Calculated properties

crystal; space group; theory; AuGaSe2–AgGaSe2 mixing energy (P42/m endmembers as reference) [meV atom⁻¹]
AgAuGa2Se4; P2/m; WC; 0.952